Computed values

With PBEsol, we obtain for the (10-2) surface of V8ReGe in P2/m a surface energy per unit area of 2.88 J/m2.
With r2SCAN, we obtain for the (0001) facet of NaRaP in No. 194 a surface energy per unit area of 0.52 J/m2.
With r2SCAN, we obtain for the (121) facet of Sr2Bi2O7 in No. 74 (remark: may be polar) a surface energy per unit area of 1.04 J/m2.
Calculations on the (101) facet of Ca2ZrS4 in No. 62 with r2SCAN+rVV10 yield a surface energy per unit area of 0.77 J/m2.
With r2SCAN, we obtain for the (21-32) facet of Zr5Pt3C in No. 193 (remark: perhaps lowered by a distortion) a surface energy per unit area of 1.94 J/m2.
With PBEsol, we obtain for the (210) facet of ZrNb3Mn4Sb4 in No. 215 a surface energy per unit area of 1.81 J/m2.
Calculations on the (11-20) facet of ordered As2Se1.5S1.5 in No. 157 with r2SCAN+rVV10 yield a surface energy per unit area of 0.31 J/m2.
Calculations on the (331) facet of MnIrBe2 in No. 225 with r2SCAN yield a surface energy per unit area of 2.39 J/m2.
In experiments on TiO2 (rutile, P42/mnm), the mean surface energy is 2.2 J/m² (surface enthalpy). With r2SCAN, we obtain for the (211) facet of TiO2 in No. 137 a surface energy per unit area of 0.96 J/m2.
With r2SCAN, we obtain for the (110) facet of CaZnZrS4 in No. 91 a surface energy per unit area of 0.48 J/m2.
With r2SCAN+U, we obtain for the (3-1-24) facet of MnTe6O13 in No. 148 (remark: perhaps lowered by a distortion) a surface energy per unit area of 0.40 J/m2.
Calculations on the (011) facet of Cr2Te2S in No. 60 with r2SCAN+rVV10 yield a surface energy per unit area of 0.78 J/m2.